First-principles data

Calculations on the reactant complex of the gas-phase protolysis Ta(NH2)3Br2 + NH3 → Ta(NH2)4Br + HBr (singlet) with r2SCAN-D4//ωB97X-D3(BJ) (remark: not checked against measurements) yield an enthalpy at 298 K relative to the separated reactants of -83.3 kJ/mol.
Calculations on a Ga atom (bonded to 5 O; 3.08 Å from the defect) at interstitial H (charge -1; as H on metal; nearest metals Ga at 1.6 Å, Zn at 2.7 Å, Ga at 3.1 Å, Ga at 3.2 Å and Zn at 3.3 Å) in amorphous In-Ga-Zn oxide (In:Ga:Zn = 1:4:1) with DFT (r2SCAN) (remark: not checked against measurements; a learned potential made the glass; usually not the lowest form at this charge; without the cell's charged background, about 0.2 eV higher per unit of positive charge; with the core hole its sign may differ) yield an initial-state Ga 1s binding-energy shift (relative to its element's mean in the defect-free film) of -0.26 eV and an initial-state Ga 1s binding-energy shift (relative to the same atom without the defect) of -0.09 eV.
With r2SCAN on HSE06 geometries, we obtain for the Al_Hf–Ta_Hf pair in HfZrO4 in Pc (polar orthorhombic phase, Hf and Zr in alternate (001) planes, charge -1, spin 1/2, about C1 symmetry, nucleus: O with 1 Al at 2.05 Å, 2 Zr at 2.15 to 2.31 Å and 1 Ta at 2.26 Å, 2.26 Å from the atom with the most spin) (remark: in a test radical the isotropic part was over 25% off the all-electron value) an isotropic ¹⁷O hyperfine coupling a of -4.01 MHz and an axial ¹⁷O hyperfine coupling b (A∥ = a + 2b) of -3.95 MHz.
With hybrid DFT (HSE06), we obtain for a K_i center in Al7BN8 in Cm (alloy with an ordered atomic arrangement) a distance from the K atom to its nearest neighbour, N (charge +1) of 2.28 Å.
With RPBE//rev-vdW-DF2, we obtain for the reaction Si3H8* → SiH3SiH2* + SiH3* on Co/Si-terminated CoSi(100) precovered with 1.9 (EtCp) per nm² (surface cell area 1.56 nm²) (remark: not checked against measurements; it may split as it lands) a reaction energy (each species adsorbed separately) of -0.78 eV.
With HSE06 on r2SCAN geometries, we obtain for an O atom (bonded to 3 Ga; 3.48 Å from the defect) at an O vacancy with one H 2.5 Å away (charge -1; as H on metal; the missing O was bonded to 3 In; the metals nearest to the vacant site are In at 1.6 Å, In at 1.9 Å, In at 2.2 Å, Ga at 3.2 Å and In at 3.5 Å) in amorphous In-Ga oxide (In:Ga = 1:1) (remark: such values missed their lab check; a learned potential made the glass; metals trap two of the electrons, and in HSE06 such forms are almost never as stable as charge +1) a quadrupole coupling C_Q of ¹⁷O of 6.51 MHz.
With DFT (r2SCAN), we obtain for an extra Co atom in amorphous Y2Si2O7 (charge 0, mean over cells) (remark: a learned potential made the glass) a Bader charge of Co (at the transition state of migration) of 0.32 e, a net spin moment (at the transition state of migration) of 1 μB, a distance from Co to its nearest atom (at the transition state of migration) of 1.93 Å and a strain energy of the glass (at the transition state of migration) of 0.56 eV.
Calculations on CuPd in Pm-3m ([100] tensile deformation with full transverse and shear relaxation) with RPBE (remark: not checked against measurements; so low a stress is rough, and there may be a later peak; in r2SCAN an instability sets in before the peak) yield an engineering tensile strain at the peak stress of 7.5 %.
With r2SCAN on r2SCAN+rVV10 geometries, we obtain for intact adsorbed MoF6 on amorphous HfO2 with 6.7 F per nm² (coverage 0.84 per nm²) (remark: one small patch, and a learned potential made the glass; the surface is metastable, as it has a lower form; a bond of the surface opens) a shift of the vacuum level by the adsorbate (relative to the adsorbate-free surface) of 0.85 eV.
Calculations on the reaction [Mn(H2O)6]²⁺(aq) + I⁻(aq) ⇌ [MnI(H2O)5]⁺(aq) + H2O with PBE0-D3(BJ)/SMD//B3LYP-D4 with 12 explicit outer waters (remark: the same calculation in ωB97M-V/SMD missed its lab check; the method's mean absolute error on like measurements is 3.3 log units) yield a log10 of the binding constant at 25 °C of -1.6.
With ωB97X-D3(BJ), we obtain for gaseous Nb(CH3O)(CO)4 a dipole moment of 3.20 D.
With harmonic transition-state theory on RPBE//rev-vdW-DF2, we obtain for the surface step MoOF4* + B* → MoOF3* + BF* on an Mo(110) slab carrying 23.2 preadsorbed B atoms per nm² (surface cell area 1.12 nm²) (remark: the barrier may be too high, as the path starts above the reactants' lowest state; the barrier may be too low, as DFT didn't follow the whole path; DFT didn't follow the whole path; may be too fast, as any rise to the separated fragments isn't counted) a log10 of the forward rate constant in s⁻¹ (200 °C, per site at unit coverages) of 5.9, a log10 of the forward rate constant in s⁻¹ (300 °C, per site at unit coverages) of 7.1 and a log10 of the forward rate constant in s⁻¹ (400 °C, per site at unit coverages) of 8.0.
With r2SCAN with half a core hole, we obtain for an O atom (neighbours Ga at 1.82 Å (which has 4 O), In at 2.09 Å (6 O), In at 2.14 Å (6 O)) in amorphous In-Ga-Zn oxide (In:Ga:Zn = 3:2:1) (defect-free, quenched sample 4, 1 eV broadening, energy scale calibrated to ZnO's measured peak) (remark: not checked against measurements; a learned potential made the glass) a peak cross-section of the O K-edge absorption (1st of 2 peaks) of 0.88 Mb and a peak cross-section of the O K-edge absorption (2nd of 2 peaks) of 1.22 Mb.
With ωB97M-V//ωB97X-D3(BJ), we obtain for gaseous YCl2(NEt2) (name: dichloro(diethylamido)yttrium) a Y 5s share of the extra electron's orbital in the rearranged anion of 43 %, a Y 4d share of the extra electron's orbital in the rearranged anion of 30 %, a share of the extra electron's orbital in the rearranged anion that lies outside the free atoms' occupied shells of 24 % and a root-mean-square radius of the extra electron's orbital in the rearranged anion of 2.3 Å.
Calculations on the reaction SiH3CH3* → CH3* + SiH3* on Si-terminated tetragonal MoSi2(112) precovered with 16.9 F per nm² (surface cell area 1.24 nm²) with harmonic transition-state theory on rev-vdW-DF2 (remark: this method missed its lab check on clean surfaces' barriers; the layer has a lower arrangement that the search missed; the surface itself rearranges; the layer rearranges into a higher form than its reference, and a lower one may exist; may include a further rebuilding of the surface) yield a log10 of the reaction probability per collision from the gas (300 °C, if the layer doesn't block it) of -33.5.
Calculations on BF3 adsorbed on a bare AlN(10-10) slab (adsorbed without dissociation, 1.08/nm²) with r2SCAN+rVV10 (remark: at best metastable, as a reacted form is lower in r2SCAN+rVV10; a bond of the surface opens) yield a deformation energy of the surface of 1.79 eV, a deformation energy of the adsorbate of 2.87 eV, an interaction energy of the deformed adsorbate and surface of -5.22 eV, a nonlocal dispersion term of the adsorption energy of -0.21 eV, a zero-point energy change on adsorption of 0.02 eV and a highest harmonic wavenumber of the adsorbate of 1284 cm-1.